With HSE06, we obtain for a freestanding sheet of BiCl3 (+0.8% uniaxial strain in its plane, at right angles to a shortest lattice vector) an ionization potential of 8.5 eV.
With HSE06, we obtain for a sheet of MoS2 (+4.5% biaxial strain in its plane) an ionization potential of 6.2 eV.
Calculations on a freestanding sheet of Sc2Sn2S5 with HSE06 yield an ionization potential of 5.9 eV.
Calculations on a freestanding sheet of PbSe with PBEsol (remark: doubtful) yield an ionization potential of 4.8 eV.